Calculated properties

| Formula | System | Method | Mean length of the bonds involved in the stretch [Å] |
|---|---|---|---|
| Q³ α-cristobalite SiO2(101) surface (4.9 SiOH nm⁻²) | band of the O-H stretch of weakly hydrogen-bonded OH bonded to Si (one mode per cell) at the reacting site before the step O-HfCl3* + iPrOH → O-HfCl2(OiPr)* + HCl (earlier: HfCl4 binds at O-H and loses Cl as HCl), 1.6 nm² surface cell | DFT-PBEsol | 0.977 |